Computed values

| crystal | system | method | remark | Ni 2p3/2 relative binding energy (substrate line set to zero) [eV] |
|---|---|---|---|---|
| pristine NiSi(010) in the Pnma setting with b as the smallest lattice parameter | surface Ni atom (bonded to 4 Si, and to Si of the adsorbate; level with the adsorbate-free surface's top heavy atom) beside reacted SiCl2 (split into ClSi (on Ni and Si) and Cl (on Si)), coverage 0.89 per nm² | PBEsol ΔSCF on r²SCAN+rVV10 geometries | its lab check passed, but had no case like this; the thin slab distorts; the surface is metastable, as it has a lower form; other products may be lower | -0.43 |